{"formula": "underdense amorphous InGaZnO4 of density 5.53 g/cm³", "case": "O atom (bonded to 2 In and 2 Zn at 1.91 to 2.27 Å), defect-free, quenched sample 4", "xc": "r2SCAN", "remark": "such values missed their lab check; a learned potential made the glass", "C_Q(¹⁷O) [MHz]": 3.47, "asymmetry η_Q of the quadrupole coupling tensor": 0.42}